YSiAs2F13 in P1 was studied in r2SCAN with spin-orbit coupling, where its r2SCAN+SOC band gap equals 5.92 eV.